r2SCAN gives the (010) surface of Al₆RhIr₅ (Cmmm) (thickness t = 12.7 Å) a density of states within about 0.2 eV of the Fermi energy of 0.287 states/eV per atom. PBEsol gives YLaGeSe (R3m) a density of states within about 0.2 eV of the Fermi energy of 0.302 states/eV per atom, an average Fermi velocity of 3.703 10⁵ m/s, a Hill shear modulus of 36.13 GPa, a polycrystalline Young's modulus (Hill) of 92.09 GPa, a c11 of 109.5 GPa and a c12 of 42.44 GPa.